First-principles data

When RhAuGe₂S₆ (Pc) is calculated with r2SCAN+rVV10, the net moment is 0.0 μB per atom.
We ran DD-r2SCANH with spin-orbit coupling on LuB₃O₆ (Pca2₁) and found that its excess of the least direct gap over the band gap by DD-r2SCANH is 0.13 eV.
We ran HSE on CoAlB₃O₈H (P2₁/m) and found that its computed band gap is 4.2 eV.
When TiNi₂BiO₆ (C2/m) is calculated with r2SCAN+U+rVV10, the largest atomic moment is 1.15 μB, the magnetisation is 0.05 T, the size of the spin polarisation at Fermi level is 9 % and the lead of parallel spins over the best other order is 43 meV per magnetic atom.
Experimentally, ZnAl2Se4 (chalcopyrite type, I-4) has a density of 4.37 g/cm³. We ran r²SCAN on ZnAl2Se4 (P-42c) and found that its density is 3.67 g/cm³, its energy above competing phases is 95 meV/atom and its cohesive energy is 3.58 eV/atom.
We ran r²SCAN on IrBa₃O₆ (C2/m) and found that its largest atomic moment is 1.20 μB, its magnetisation is 0.00 T and its lead of parallel spins over the best other order is -27 meV per magnetic atom.
We ran HSE on TlFeO(CO3) (Pca21) and found that its energy of formation is -1.4 eV per atom.
In the lab, CaSe (NaCl type, Fm-3m) shows a band gap of 3.85 eV (single crystal, 2 K, indirect, X conduction band to Gamma valence band). We ran r2SCAN+rVV10 on zinc-blende CaSe (NSP calculation) and found that its computed band gap is 3.6 eV.
Experiment gives Fe3O4 (cubic, Fd-3m) a Young's modulus of 230 GPa (polycrystal, 293 K, isotropic average from single-crystal data). Experiment gives Fe3O4 (magnetite, inverse spinel, Fd-3m) a shear modulus of 60.3 GPa (single crystal, Voigt-Reuss-Hill average from single-crystal constants, GHz ultrasonic interferometry). When Fe₃O₄ (C2/m) is calculated with r2SCAN+U, the shear modulus is 62 GPa and the Young's modulus is 166 GPa.
We ran r²SCAN on a (010) slab of V₃LaSb₄ (Cm) and found that its surface energy is 0.4 J/m².
When Y₃CaH₈ (Pm3̄m) is calculated with r²SCAN, the energy of formation is -0.7 eV per atom.
We ran r²SCAN on AlBaO₄ (P1) (remark: the magnetic order is undecided) and found that its net moment is 0.1 μB per atom.
When Co₂NbAs₃ (C2/m) is calculated with r2SCAN+rVV10, the density is 8.02 g/cm³, the energy above competing phases is 154 meV/atom, the cohesive energy is 4.59 eV/atom and the states at Fermi level is 0.52 per eV per atom.
We ran HSE on TcV₂O₇ (Pa3̄) and found that its net moment is 0.0 μB per atom.
We ran r2SCAN+U on Cu8MnTa10F60 (P-1) and found that its density is 3.06 g/cm³ and its energy above competing phases is 63 meV/atom.
When Pd₆MnLa (Fm3̄m) is calculated with r²SCAN, the largest atomic moment is 4.36 μB, the magnetisation is 0.00 T, the size of the spin polarisation at Fermi level is 0.00 % and the lead of parallel spins over the best other order is -29 meV per magnetic atom.
We ran r²SCAN on VPdSe₂ (C2/m) and found that its energy of formation is -0.6 eV per atom.
When a (011̄2) slab of AlRu₃Cr₂ (P3̄m1) is calculated with r²SCAN, the surface energy is 2.8 J/m².
We ran r2SCAN+rVV10 on Y₂Sr₂CP₂ (P4/nmm) and found that its volume is 28 Å³ per atom.
When NiMn₂Ge (I4/mmm) is calculated with r²SCAN (remark: the magnetic order is undecided), the net moment is 1.9 μB per atom.
We ran r²SCAN on Ga₃In₂N₅ (Pna2₁) and found that its energy of formation is -0.4 eV per atom.
When Mo₄YN₅ (P4/mmm) is calculated with r²SCAN, the density is 7.60 g/cm³, the energy above competing phases is 50 meV/atom, the cohesive energy is 5.86 eV/atom and the states at Fermi level is 0.28 per eV per atom.
When Ta₂IrO₇ (P4/mbm) is calculated with r2SCAN+rVV10, the density is 8.73 g/cm³, the energy above competing phases is 238 meV/atom, the cohesive energy is 6.67 eV/atom and the states at Fermi level is 0.19 per eV per atom.
When Y9Fe4Ni2 (P-1) is calculated with r²SCAN, the energy of formation is 0.0 eV per atom.